Computed values

We ran HSE06 on Ca on Si's site in diamond cubic Si (space group Fd-3m) and found that its shortest Ca–Si bond length, q = +1 is 2.73 Å, its off-center displacement of Ca (charge state +1) is 1.12 Å, its shortest Ca–Si bond length, q = 0 is 2.73 Å, its off-center displacement of Ca (charge state 0) is 1.16 Å, its shortest Ca–Si bond length, q = -1 is 2.74 Å and its off-center displacement of Ca (charge state -1) is 1.09 Å. When a gain peak (mostly the antisymmetric C-H stretch of CH3 bonded to N; the lower in wavenumber of 2 such) in the infrared difference spectrum (after less before, reacting groups only, field normal to the surface, 20 cm-1 line width) of the step N-H* + Hf(NMe2)4 → N-Hf(NMe2)3* + HNMe2 on AlN(101̄0) passivated with one NH₂ group on every outermost Al and one H atom on every outermost N (slab model with a cell area of 0.9 nm²) is calculated with r²SCAN+rVV10 (remark: noisy force constants; the product may have lower forms), the wave number (harmonic) is 2917 cm⁻¹. We ran transition-state theory on r²SCAN+rVV10 with rev-vdW-DF2's prefactor on an isolated Pd adatom on clean Ta-terminated θ-TaN(0001) (remark: this method missed its lab check on barriers; the program warned about an electronic state; the slab's magnetism may be an artefact) and found that its adatom hop rate per path along the easy diffusion direction at 25 °C is 510000 s⁻¹, its adatom hop rate per path along the easy diffusion direction at 100 °C is 1.1e+07 s⁻¹, its adatom hop rate per path along the easy diffusion direction at 250 °C is 3.8e+08 s⁻¹ and its adatom hop rate per path along the easy diffusion direction at 400 °C is 2.7e+09 s⁻¹. When antisite mixing between the sublattices of tetragonal WSi₂ (tungsten disilicide) (space group I4/mmm) (S_LRO = 0.50, versus 1 for the ordered crystal and 0 for random site occupancy) is calculated with LDA on PBEsol geometries (remark: the lattice partly rebuilt itself on relaxing; a cell changed shape, which a film might not allow), the N(E_F) is 0.36 states/(eV atom) and the E − E_perfect per atom is 0.432 eV per atom. When the gas-phase dissociative ionization e⁻ + C2F3I → CFI⁺ + CF2 + 2 e⁻ (parent molecule: trifluoroiodoethylene) is calculated with r²SCAN-D4//ωB97X-D3(BJ), the thermodynamic threshold energy at 0 K is 12.95 eV. When the surface reaction NHN_ads → NH_ads + N_ads on single-crystal Mo(110) is calculated with harmonic transition-state theory on rev-vdW-DF2 (remark: this method missed its lab check on barriers), the log10(k_1/s⁻¹), forward step, T = 200 °C is 10.2, the log10(k_1/s⁻¹), forward step, T = 300 °C is 10.8, the log10(k_1/s⁻¹), forward step, T = 400 °C is 11.2 and the log10 k_b (s⁻¹ per site, unit coverages) at 300 °C is -8.6. When a lone molybdenum atom on copper (111) carrying 25% of a monolayer of chlorine is calculated with r²SCAN+rVV10 (remark: the adatom is metastable, as it's lower once it enters or rearranges the surface; functionals disagree on its spin; the added element's arrangement is assumed), the closest Cl separation at the energetically most favourable adsorption site is 2.35 Å, the perpendicular height over the clean surface's highest atom, in the most favorable site is 0.29 Å, the Bader charge in the ground-state adsorption site is 1.22 e and the adatom local spin magnetic moment, magnitude, by Hirshfeld analysis at the energetically most favorable site is 2.57 μB. We ran r²SCAN-D4//ωB97X-D3(BJ) on gaseous AsEt2 (name: diethylarsenic) and found that its adiabatic ionization potential is 7.44 eV.